When a (011)-oriented Hf3Ni4Si4 surface in Immm (ISPIN = 1) is calculated with r²SCAN, the specific surface energy is 2.46 J m⁻².